Computed values

Co2AlGe2 in P-3m1, -1% biaxial strain in the (0001) plane by DFT-HSE06 (remark: without LO-TO splitting) → highest-frequency Γ mode without LO–TO splitting 371 cm^-1
Sc3Co2Ga in P4/mmm by DFT-HSE06 → formation energy from the elements -0.61 eV per atom
tristrontium dibismuthide in P-3m1 by AM05 (remark: doubtful: it includes the strain energy of another functional's geometry) → formation energy from the elements -0.87 eV per atom
lutetium tantalate in P2/c, +0.8% uniaxial strain parallel to [010] by DFT-HSE06 → calculated E_g 6.09 eV
chalcopyrite CuAlS2 in I-42d, +1% uniaxial strain along [001] by mBEEF → energy relative to the unstrained structure 0.324 meV/atom, uniaxial normal stress (compression negative) 0.624 GPa
Ga4AlAsSb4 in R3m by DFT-r2SCAN → formation energy from the elements -0.26 eV per atom
beta-TiBr3 in P63/mcm, at 2 GPa by rVV10 (remark: doubtful: the k-mesh, or the interpolation on it, may be too coarse) → magnetization M 0.04 μB per atom
Sc2HfO5 in C2/c, lattice fixed to that of Lu2HfO5 by PBE0+SOC → calculated E_g 6.33 eV
GaBAsSb in Pmm2 by PET-MAD-S 1.6 (machine-learned potential) → frequency of the lowest Γ-point optical mode (negative values denote imaginary frequencies) 103.4 cm^-1
Fr2NbOF5 in I4mm, -1.5% uniaxial strain along [100] by DFT-HSE06 → calculated E_g 6.29 eV
ε-indium monoselenide in P-6m2, +1.2% (0001) biaxial strain by r²SCAN+D3(BJ) → frequency of the lowest Γ-point optical mode (negative values denote imaginary frequencies) 18.33 cm^-1
NiAlGe in F-43m, at 8 GPa by DFT-r2SCAN → volume 13.8 Å³ per atom
SrSnZnSb2 in Cmc21 by DFT-HSE06 → calculated E_g 0.00 eV
Cs2AgTlCl5F in I4mm by evGW@r²SCAN → calculated E_g 1.87 eV
Mg2RuIn2Ga in C2/m by DFT (LDA) → average DOS within approximately ±0.4 eV of the Fermi level 0.438 states/eV per atom
MgCdHg2Se4 in Pm by r²SCAN+D3(BJ)-ATM (remark: without LO-TO splitting) → highest-frequency Γ mode without LO–TO splitting 281 cm^-1